Simulation summary

At the HSE06 hybrid DFT level, a neutral Y-on-Pd antisite (site 1 of 3) in Y2Pd4Ga3Ge [P-4m2] (30-atom cell) shows a density of states within about 0.4 eV of the Fermi level of 0.391 states/eV per atom.
At the DFT (PBEsol) level, the Ni_Pd defect (site 1 of 7) in Mo3 Pd13 [Amm2] (1 in 26) shows a substitution energy of 0.27 eV.
At the r2SCAN meta-GGA level, ordered Ta1.5Nb0.5Mn [P4/mmm] shows a lattice constant a of 3.097 Å, a lattice constant c of 9.678 Å, a density of 13.34 g/cm³, a mean distance to the nearest neighbour of 2.690 Å and a shortest distance between two atoms of 2.657 Å.
According to r2SCAN meta-GGA, the (10-10) Pt1 Sn6 Sr2 surface [P-3m1] (11.6 Å film) has a computed band gap of 0.00 eV.
According to HSE06 hybrid DFT, ordered AlP0.4As0.6 [C2] (remark: doubtful: differences from other cells or methods may come from unequal k-meshes, smearings or other settings) has a computed widest gap near the Fermi level of 2.164 eV.
At the r2SCAN meta-GGA level, the (11-20) surface of Sc2O [P-3m1] (8.0 Å film) shows a computed band gap of 0.00 eV.
At the HISS level, Eu1 I2 [Pnma] shows a largest spin moment on one atom of 6.984 μB.
At the DFT (PBEsol) level, Cs1 F4 Fe1 [Pbcm] (remark: not the ground state) shows a largest spin moment on one atom of 4.005 μB.